Simulation summary

With GFN1-xTB (tight binding), we obtain for anti-rutile dititanium nitride (biaxially strained by -1.2% in the (100) plane) a strain energy of -78.21 meV atom⁻¹ and an average in-plane normal stress (+ tensile, − compressive) of 5.287 GPa.